crystal	space group	theory	result
monoclinic Na₂ZnPtO₄	P2/c	G0W0 from r²SCAN (with r²SCAN's spin-orbit coupling added)	computed Eg^dir (G0W0+SOC) 3.97 eV; computed Eg,dir − Eg (G0W0+SOC) 0.02 eV
orthorhombic Sr₂Au₃As	Fmmm	r²SCAN+rVV10	volume per atom 24.6 Å^3/atom